Simulation summary

HfN2Ti2 (space group Immm, no. 71), at 2.5 GPa / PET-OMat-S (machine-learned potential) / lowest optical phonon at the zone centre (negative if imaginary): 117.8 cm⁻¹
SrLiAs (space group P-6m2) / GGA-PBEsol / lowest optical phonon at the zone centre (negative if imaginary): 94.33 cm⁻¹
BaMg3S4 (space group P63/mmc, no. 194) / SevenNet-0 (machine-learned potential) / lowest optical phonon at the zone centre (negative if imaginary): 28.05 cm⁻¹
AlCaNi3Zn (space group P2/m, no. 10) / r²SCAN / lowest optical phonon at the zone centre (negative if imaginary): 124.1 cm⁻¹
CV2 (space group R-3m, no. 166), using the Mo2C cell parameters / r²SCAN / lowest optical phonon at the zone centre (negative if imaginary): 212.1 cm⁻¹
AsRhTi (space group F-43m, no. 216) / optB88-vdW / lowest optical phonon at the zone centre (negative if imaginary): 214.6 cm⁻¹
Mg2SSe4Zn3 (space group R3m, no. 160), (10-10) in-plane biaxial strain of -0.8% / GGA-PBEsol / lowest optical phonon at the zone centre (negative if imaginary): 32.49 cm⁻¹
Mg3SSe2 (space group Immm, no. 71), (001) in-plane biaxial strain of +1% / r²SCAN / lowest optical phonon at the zone centre (negative if imaginary): 110.6 cm⁻¹ / mean lattice thermal conductivity at 300 K: 5.132 W/(m K) / mean lattice thermal conductivity at 300 K with a single isotope of each element: 5.206 W/(m K)
GaInNa2Se4 (space group I-42m, no. 121) / GGA-PBEsol / lowest optical phonon at the zone centre (negative if imaginary): 47.25 cm⁻¹
O3Rb2Te (space group P321, no. 150), (0001) in-plane biaxial strain of +0.75% / GGA-PBEsol / lowest optical phonon at the zone centre (negative if imaginary): 56.15 cm⁻¹
CrFeMn2Sc2 (space group C2/m, no. 12) / MACE-MPA-0 (machine-learned potential) / lowest optical phonon at the zone centre (negative if imaginary): 108.5 cm⁻¹
AlCo3Mn2 (space group Cmmm, no. 65), (100) in-plane biaxial strain of +1.5% / GGA-PBEsol / lowest optical phonon at the zone centre (negative if imaginary): 146.3 cm⁻¹
AlInO2 (space group I4mm, no. 107), -1% axial strain in the [110] direction / r²SCAN / lowest optical phonon at the zone centre (negative if imaginary): 205.9 cm⁻¹ / mean electronic relative permittivity: 4.483 / long-wavelength refractive index (mean over directions): 2.117
BaPt2Zn2 (space group I4/mmm, no. 139) / r²SCAN / lowest optical phonon at the zone centre (negative if imaginary): 63.87 cm⁻¹
AsBe4K4P3 (space group Imm2, no. 44) / GGA-PBEsol / lowest optical phonon at the zone centre (negative if imaginary): 80.05 cm⁻¹
CdPbS3Sn (space group P3m1, no. 156), (0001) in-plane biaxial strain of +0.75% / GGA-PBEsol / lowest optical phonon at the zone centre (negative if imaginary): 54.33 cm⁻¹